Computed values

BGaSb2 (space group R3m) / DFT (PBE) / mean density of states in a window of roughly ±0.2 eV centred on EF 0.058 states/eV per atom